Calculated properties

Calculations on a Pt_{C} center in 4H-SiC (4H polytype, quasi-cubic (k) C site, charge +2, no free-carrier scattering, 1e20 defects/cm³, averaged over directions) with PBEsol (partly with r²SCAN force constants) + T-matrix and Boltzmann transport (remark: the same calculation in r2SCAN missed its lab check on dopants that give free carriers; the defect's scattering is probably a little low; from a small supercell, whose images affect the defect strongly) yield a decrease in the lattice contribution to the thermal conductivity at 300 K of 74 % and a 1/κ_defective − 1/κ_pristine at 300 K of 6.9 m K/kW.
With GGA-PBEsol, we obtain for monoclinic (P21/c) ZrO2 with La on 12.5% of the cation sites and compensating vacancies on 3.12% of the O sites (stress-free, one quasi-random Zr28La4O62 cell) (remark: not checked against measurements; the polar phase is strongly distorted) an energy relative to the polar orthorhombic Pca2_1 phase of -6.7 meV per formula unit.
Calculations on the gas-phase dissociative ionization e⁻ + AlH2(NEtMe2) → AlH(NEtMe2) + H⁺ + 2 e⁻ with r²SCAN-D4//ωB97X-D3(BJ) (remark: not checked against measurements) yield a thermochemical threshold E_th(0 K) of 16.34 eV.
Calculations on antipolar orthorhombic Pbca Hf0.5Zr0.5O2 with a cerium cation fraction of 6.25% (clamped to the polar phase's (111) plane at +1% biaxial strain, in its own lowest orientation, one quasi-random Hf15Zr15Ce2O64 cell) with r²SCAN+rVV10 yield a cell volume normalised by the number of cation sites of 34.20 Å3 and a mean biaxial stress (tension positive) of 4.4 GPa.